According to PBEsol (partly with r2SCAN force constants) + T-matrix and Boltzmann transport, interstitial N in 3C-SiC [F-43m] (neutral, 1 unpaired electron, 1e20 defects/cm³) (remark: the same calculation in r2SCAN missed its lab check; leaves out scattering by the defect's spin or reorientation; from a small supercell, whose images affect the defect strongly; rough, as its distortion may be an artifact of one k-point) has an average phonon-defect scattering rate at 2 THz of 0.99 ns⁻¹, an average phonon-defect scattering rate at 3 THz of 9.0 ns⁻¹, an average phonon-defect scattering rate at 4 THz of 130 ns⁻¹, an average phonon-defect scattering rate at 6 THz of 110 ns⁻¹, an average phonon-defect scattering rate at 8 THz of 120 ns⁻¹ and an average phonon-defect scattering rate at 12 THz of 65 ns⁻¹.